{"formula": "triclinic ordered In0.75Ga0.25P0.25As0.75", "sg": "P1, no. 1", "xc": "PET-MAD-S 1.6 (machine-learned potential)", "atomic volume [Å3/atom]": 26.3}
{"formula": "CaAgAuGeS2Se2", "sg": "C2", "xc": "r2SCAN", "atomic volume [Å3/atom]": 24.9}